DFT results

At the DFT-PBEsol level, an atomic N adsorbate on the (111)-oriented surface of Ir [Fm-3m] (unreconstructed vicinal (332), close-packed B-type steps (triangular microfacet), terrace width 12.5 Å, one N per 8.1 Å of step length, N in an fcc site at the step, bound to 2 terrace and 1 step-foot Ir) shows a vertical distance above the unrelaxed step edge of -0.94 Å, a signed horizontal distance from the ideal, unrelaxed step edge (downhill positive) of 2.50 Å and a minimum N-Ir distance of 1.97 Å.